Calculated properties

Pb2CGe (R3m), (11-20) surface, 4.0 Å film
functional: WC
ionisation energy: 4.35 eV

Ga3AlP3Sb (R3m), (11-20) surface, 6.0 Å film
functional: HSE06
ionisation energy: 5.51 eV

DyNaSe₂(11-20) slab (R-3m), thickness t = 4.1 Å
functional: PBEsol+SOC
ionisation energy: 4.89 eV

Cs₂F₆GaRb(110) slab (Fm-3m), thickness t = 6.5 Å
functional: PBEsol
ionisation energy: 6.72 eV

AsIn₅P₄(100) slab (I-4), thickness t = 14.0 Å
functional: r2SCAN
ionisation energy: 4.70 eV

BiSiTe₃, neutral Si antisite on the Bi site in a sheet, supercell size: 30 atoms
functional: HSE06+SOC
ionisation energy: 5.13 eV

Cd3ZnS4 (R3m), (11-20) surface, 10.1 Å film
functional: r2SCAN
ionisation energy: 6.22 eV

Hf₃Se₁₀Zr₂, Sn dopant on a Zr site in a sheet, 1 out of 4
functional: r²SCAN+D3(BJ)-ATM
ionisation energy: 5.99 eV

AgMnO₄(010) slab (P2₁/c), thickness t = 12.5 Å
functional: HSE12s
ionisation energy: 7.42 eV

AgBS₂(001) slab (C2/c), thickness t = 11.6 Å
functional: r2SCAN
ionisation energy: 6.14 eV

ClI₄Rb₅(100) slab (Immm), thickness t = 10.0 Å
functional: PBEsol
ionisation energy: 5.37 eV

GeS₂(010) slab (Fdd2), thickness t = 20.7 Å
functional: optPBE-vdW
ionisation energy: 6.39 eV

MgCdZn3Te5 (R3m), (11-20) surface, 8.8 Å film
functional: HSE12s
ionisation energy: 5.94 eV

Ga₆SSeTe₄, neutral vacant Te site (site 4 of 4) in a sheet, supercell size: 60 atoms
functional: PBEsol
remark: doubtful
ionisation energy: 5.39 eV

BaLaNO(100) slab (Pca2₁), thickness t = 11.1 Å
functional: r²SCAN+D3(BJ)
ionisation energy: 2.04 eV

Cs₂SbTl(010) slab (P2₁/m), thickness t = 7.1 Å
functional: LDA
ionisation energy: 2.54 eV

TiCl3 (C2/c), sheet, 1 layer
functional: r²SCAN+D3(BJ)
ionisation energy: 5.68 eV

Ga2TeS, neutral S-on-Te antisite in a sheet, 32-atom cell
functional: N12
remark: doubtful
ionisation energy: 5.36 eV

CdHgSSe(11-20) slab (P3m1), thickness t = 4.2 Å
functional: r2SCAN
ionisation energy: 5.93 eV

Hg₃SeTe₄Zn₂(010) slab (Imm2), thickness t = 6.6 Å
functional: PBEsol
ionisation energy: 4.91 eV

KTe(11-20) slab (P6₃/mmc), thickness t = 11.1 Å
functional: HSE12
ionisation energy: 4.25 eV

VPt3S2Se6, Rh substituting for Pt (site 3 of 3) in a sheet, 11.1% Rh
functional: r2SCAN
ionisation energy: 5.63 eV

Se₄Sr₅Te(001) slab (I4/m), thickness t = 12.6 Å
functional: BEEF-vdW
ionisation energy: 4.80 eV

Br₆NaRb₂Rh(10-10) slab (P-3m1), thickness t = 12.7 Å
functional: HSE06
ionisation energy: 6.44 eV